Simulation summary

La6WO12 (R-3), Gd-for-La substitution (Gd_La) | HSE06 (remark: further charges may be stable; 4f levels left out) | ε(+2/0) − Ev: 0.93 eV | Ec − ε(+2/0): 3.64 eV
CuInSiTe4(0 0 1) surface (I-4), terminated by a half-occupied layer of Te over CuIn, from the bulk band edges | r2SCAN+rVV10 | E_vac − E_VBM: 4.73 eV
huntite-type terbium iron borate(10-11) surface, terminated by O over O and B, from the bulk band edges | HSE06 (remark: 4f levels left out) | conduction band minimum below the vacuum level: 4.32 eV
wurtzite aluminum nitride (P63mc), Y-for-Al substitution (Y_Al) | r2SCAN with HSE06 band edges | ε(+1/0) − Ev: 0.48 eV | Ec − ε(+1/0): 5.11 eV
Sc2WO6 (P42/mnm), interstitial H | r2SCAN with HSE06 band edges (remark: further charges may be stable) | ε(+1/0) − Ev: 3.22 eV | Ec − ε(+1/0): 0.71 eV
Ba2La2NiTe2O12(01-12) surface (R-3), terminated by LaO over O, from the bulk band edges | r2SCAN+U | E_vac − E_VBM: 5.60 eV
Ge3O4 (P42/mbc), C-for-O substitution (C_O), Wyckoff position 8h (0.1, 0.62, 0) | r2SCAN with HSE06 band edges (remark: further charges may be stable) | ε(-1/-2) − Ev: 1.60 eV | Ec − ε(-1/-2): 1.58 eV
zinc-blende GaAs (F-43m), In on Ga's site next to O on As's site | r²SCAN | ε(+1/-1) − Ev: 0.61 eV
Bi4Sb2S9 (C2/c), (11-1) surface, ending in half a plane of Bi2S2 over S | r2SCAN+rVV10 | surface energy γ: 0.34 J m-2
Ag3AsS3 (R3c), Ag and As on each other's sites, charge: 0 | r²SCAN | E_f (close antisite pair): 1.46 eV
Y2Au5F21(0 1 0) surface (P2/c), terminated by 2 F over 2 F, Au, 2 F, Au2F4 and 2 F, from the bulk band edges | r²SCAN | conduction band minimum below the vacuum level: 7.94 eV
SrPd5Ga2 (Immm), neutral Ga monovacancy (V_Ga), Ga-rich limit | r²SCAN | E_f: 2.23 eV